## the gas-phase ligand exchange Ti(CH3)Cl3 + Al(N(CH3)2)3 → Ti(N(CH3)2)(CH3)Cl2 + Al(N(CH3)2)2Cl
PBE0-D3(BJ)//ωB97X-D3(BJ) results
remark: not checked against measurements
298 K reaction enthalpy: -36.1 kJ mol⁻¹

## oxidative attack of aqueous HO2⁻ on the Ge–Si bond of the Ge(SiH3)(OH)F–SiH3 cluster model of SiGe, microsolvated by 3 additional H2O, c(etchant) = 1 mol/L, oxidation in multiple steps
PBE0-D3(BJ)/SMD//B3LYP-D4 results
remark: this method missed its lab check; the change with temperature is unreliable; ωB97M-V's barriers for Ge and SiGe are far above those from measured etch rates
log10 k (Eyring, per bond, k in s⁻¹, 80 °C, 1 M etchant): 7.2

## gaseous MoCp, name: (cyclopentadienyl)molybdenum
ωB97M-V//ωB97X-D3(BJ) results
EA_adiab: 0.94 eV

## Ru substituting for Co at the coincidence interface of Si-terminated CoSi2(111) with Ru(0001), area per solute 0.86 nm², surface cell ratio 7:13, relative rotation 5.2°, residual Ru strain 2% / 2%
r²SCAN results
remark: not checked against measurements; an idealized interface, with no sites tried inside the Ru; the conductor would break within itself first
energy to move a solute from a substitutional site in bulk CoSi2 to the CoSi2 fracture surface (negative if bound): -0.52 eV

## monoclinic Ga2O3, Ga-site Be complexed with Ga-site Fe (Be_Ga–Fe_Ga), charge -1, spin 5/2, on the Ga site with 4 O at a mean 1.84 Å and the Ga site with 6 O at a mean 2.00 Å, about C1 symmetry, nucleus: O with 3 Ga at 1.86 to 2.08 Å and 1 Fe at 2.07 Å, 2.07 Å from the atom with the most spin
r2SCAN on HSE06 geometries results
eQV_zz/h at the ¹⁷O nucleus: -2.50 MHz
net spin within the atom's Voronoi cell: 0.089 electrons

## α-cristobalite SiO2(101) with 4.9 single silanols per nm², band of the Si-O stretch of OH bonded to Si (mixed with the motion of the slab's own bonds; bend of OH bonded to Si; 5 modes per cell) at the reacting site before the step Hf-O-H* + TiCl4 → Hf-O-TiCl3* + HCl (earlier: HfCl4 binds at O-H and loses Cl as HCl, then H2O replaces the grafted group's Cl with OH, releasing HCl (three times)), 1.6 nm² cell
GGA-PBEsol results
average length of the stretching bonds: 1.629 Å

## Na at an W site in a-WSi2, averaged over sites
PBEsol on r2SCAN geometries results
remark: not checked against measurements; a learned potential made the glass; the glass settled further at some sites; some hops don't start from their lowest state; sites were chosen for an easy hop of the host's atom
hopping barrier to a neighbouring vacant W site: 0.92 eV

## In-Ga-Zn oxide (amorphous, 5:1:6 metal atomic ratio), O atom (of a hydroxyl; neighbours Zn at 1.98 Å (which has 4 O), Zn at 2.15 Å (4 O), In at 2.16 Å (5 O); H at 0.979 Å; 0.98 Å from the defect) at interstitial H (charge -1; as a hydroxyl; nearest metals Zn at 2.3 Å, Zn at 2.4 Å, Zn at 2.5 Å, In at 2.9 Å and Zn at 2.9 Å)
LAK on r2SCAN geometries results
remark: such values missed their lab check; a learned potential made the glass; it may ionize in a larger cell; metals trap two of the electrons, and in HSE06 such forms are almost never as stable as charge +1; includes a lasting rearrangement of the glass
¹⁷O NMR quadrupolar coupling parameter C_Q: -5.96 MHz
η (EFG): 0.56

## hafnon (HfSiO4), Hf-site Ti complexed with H in an interstitial position (Ti_Hf–H_i), charge 0, spin 1/2, about C1 symmetry, nucleus: Ti with 8 O at 2.03 to 2.33 Å, part of the defect and with the most spin
PBEsol on HSE06 geometries results
remark: transition-metal guests' couplings missed their lab check; much of the isotropic part may be the PAW potential's error; the orbital term is left out, and may be large
isotropic part of the ⁴⁷Ti hyperfine tensor: 38.6 MHz

## Ru_4 on NH-terminated TiN(111), NH filling every site of the next N layer, lowest-lying isomer found, unreacted with the support
GGA-PBEsol results
remark: the same calculation in r2SCAN+rVV10 missed its lab check; the intact adatom is only metastable; rests on an intact structure that is metastable against reacting with the surface; an idealized termination
energy gain per atom on clustering of isolated adatoms (positive if clustering is favourable): 0.29 eV

## reaction 1/2 [RhCl(CO)2]2(g) + 1/3 NH3(g) → Rh(s) + 2 CO(g) + 1/6 N2(g) + HCl(g)
optB88-vdW//rev-vdW-DF2 results
remark: this method missed its lab check, putting depositions too far uphill
ΔEel for the reaction: 1.95 eV
reaction free energy at 200 °C with each gas at 1 bar: 0.20 eV
reaction free energy at 300 °C with each gas at 1 bar: -0.12 eV
reaction free energy at 400 °C with each gas at 1 bar: -0.44 eV

## SiH3(NiPr2) adsorbed on hydroxylated wurtzite ZnO(0001) with 5.6 bridging OH per nm², molecular adsorption, coverage 0.92 nm⁻²
r2SCAN+rVV10 results
remark: the slab has an unscreened polarization field; at best metastable, as a reacted form is lower in r2SCAN+rVV10; a bond of the surface opens
length of the shortest adsorbate-to-surface H-Zn bond: 1.69 Å
length of the shortest adsorbate-to-surface Si-O bond: 1.70 Å
maximum adsorption-induced Si–H bond length change: 0.255 Å
maximum adsorption-induced Si–N bond length change: 0.030 Å
maximum adsorption-induced C–N bond length change: 0.012 Å

## gas-phase protolysis NiCp2 + CH3C(O)OH → Ni(CH3C(O)O)Cp + CpH
r2SCAN-D4//ωB97X-D3(BJ) results
remark: the same calculation in ωB97M-V missed its lab check on transition metals' reaction enthalpies
298 K reaction enthalpy: 41.9 kJ mol⁻¹

## the reaction CH3CH2OH* → CH3CH2O* + H* on Mo(110) precovered with 10.7 O per nm², 1.12 nm² cell
RPBE//rev-vdW-DF2 results
remark: the layer rearranges into a lower form than its reference; the layer has a lower arrangement that the search missed
Ea,rev (from separately adsorbed products): 1.74 eV

## reaction Hf(NH3)CpCl3* → Hf(HCl)(NH2)CpCl2* on Hf/N-terminated HfN(100)
optB88-vdW//rev-vdW-DF2 results
remark: the same calculation in rev-vdW-DF2 missed its lab check; an adsorbate's ring lies on the surface, and has nearly left its metal; the barrier may be far too high, as the path may not begin at the reactant's lowest pose; a reactant or product has no intact minimum; further bonds break past the saddle
Ea from the adsorbed reactant: 2.14 eV

## the reaction H2* → 2 H* on Ru(10-15) precovered with 1.2 cymene per nm², 1.69 nm² cell, cymene: p-cymene
harmonic transition-state theory on rev-vdW-DF2 results
remark: this method missed its lab check on clean surfaces' barriers; an adsorbed state may be short-lived; it may split as it lands
log10 of the forward rate constant in s⁻¹ at 200 °C: 13.0
log10 of the forward rate constant in s⁻¹ at 300 °C: 13.1
log10 of the forward rate constant in s⁻¹ at 400 °C: 13.1